Calculated properties

Formula; Space group; System; Theory; Remark; Result
TaGe; F-43m, No. 216; -; PBEsol; -; "D(E) averaged from about 0.2 eV below to about 0.2 eV above E_F 0.802 states/eV per atom; Fermi velocity averaged over the Fermi surface 3.926 10⁵ m/s"
NbTaZr2Si4; Pmmm, No. 47; lattice fixed to that of NbTaV2Si4; PBEsol; -; D(E) averaged from about 0.2 eV below to about 0.2 eV above E_F 0.456 states/eV per atom
Pd3PtAl3Ge; R3, No. 146; biaxially strained by +1.6% in the (0001) plane; PBEsol; -; "D(E) averaged from about 0.2 eV below to about 0.2 eV above E_F 0.239 states/eV per atom; total energy per atom referenced to zero strain 5.906 meV per atom; average in-plane stress (σ_xx + σ_yy)/2 (tensile > 0) 4.062 GPa"
Ni4GeSi3; R3; -; PBE; -; D(E) averaged from about 0.2 eV below to about 0.2 eV above E_F 0.354 states/eV per atom
Zr2Ni2Ge3Si; Pm, No. 6; [100]–[010] shear strain: +5.4%; LAK; -; D(E) averaged from about 0.2 eV below to about 0.2 eV above E_F 0.292 states/eV per atom
In2BAs3; P3m1, No. 156; uniaxial strain ε = +0.5% along [0001]; PBEsol; -; "D(E) averaged from about 0.2 eV below to about 0.2 eV above E_F 0.068 states/eV per atom; total energy per atom referenced to zero strain 0.206 meV per atom; uniaxial tensile stress (negative in compression) 0.666 GPa"
CrTiCN; P4/mmm; -1% uniaxial strain along [100]; LDA; not the ground state; "D(E) averaged from about 0.2 eV below to about 0.2 eV above E_F 0.836 states/eV per atom; Fermi velocity averaged over the Fermi surface 2.981 10⁵ m/s; spin polarization near the Fermi level 41.14 %; maximum spin magnetic moment on a single atom 1.295 μ_B; total energy per atom referenced to zero strain 1.113 meV per atom; uniaxial tensile stress (negative in compression) -3.955 GPa"
GeSi3C6; Cm; -2% biaxial strain in the (001) plane; GFN1-xTB (tight binding); doubtful: it relaxed to a cell whose proportions differ from the given one's by over 8%; "D(E) averaged from about 0.2 eV below to about 0.2 eV above E_F 0.343 states/eV per atom; total energy per atom referenced to zero strain 6.703 meV per atom; average in-plane stress (σ_xx + σ_yy)/2 (tensile > 0) -5.657 GPa"